A (111)-oriented film of Y2FeGa6 (thickness ≈ 15 Å, indices referred to the ordered cell, In substituted for the outermost Ga) was studied in PBEsol, where its avg. NN distance rNN equals 2.585 Å, its height difference Δz between the highest and lowest atoms equals 13.85 Å and its distance from a substituted site to the nearest host atom in the film equals 2.685 Å. The (100) surface of LaAu2GaSn in P4/nmm (9.1 Å film) was studied in optB88-vdW, where its calculated band gap equals 0.00 eV. Within PBEsol, V substituting for Ti in TiFeSi in P-62m (1 in 9) is found to have a density of states N(E) averaged over approximately EF ± 0.4 eV of 0.666 states/eV per atom, a spin polarisation near the Fermi level of 30.74 %, a total magnetic moment per cell of 7.693 μ_B and a maximum local spin moment of 0.966 μ_B. IrBiP in P21/c was studied in HSE06 (remark: doubtful: it includes the strain energy of another functional's geometry), where its formation energy from the elements equals -0.51 eV atom⁻¹. Within r²SCAN, vanadium on the Zr site (next to 12 Al, 3 Y and 1 Zr) in YZr3Al8 in P3m1 (site fraction 1/9) is found to have a substitution energy of 1.28 eV. Within HSE06, a neutral Al antisite on the Sb site in Ga2Al2P3Sb in P3m1 (32-atom simulation cell) (remark: doubtful) is found to have a total magnetic moment per cell of 0.500 μ_B and a maximum local spin moment of 0.048 μ_B. Within PBEsol, Mg3LaY2Ag3 in Amm2 is found to have a density of states N(E) averaged over approximately EF ± 0.4 eV of 0.853 states/eV per atom and a ΔE_mix vs. P-62m MgLaAg and P-62m MgYAg of 5.427 meV/atom. FeGeOS(010) surface in P212121 (7.2 Å thick film) was studied in PBEsol, where its density of states N(E) averaged over approximately EF ± 0.2 eV equals 0.554 states/eV per atom, its spin polarisation near the Fermi level equals -67.65 % and its maximum local spin moment equals 2.291 μ_B.